First-principles data

formula  symmetry  system  method  distance from Ta to As (the 4 nearest As) [Å]
zinc-blende GaAs  F-43m  point defect Ta_Ga, charge +1, 1 unpaired electron  DFT (r2SCAN)  2.50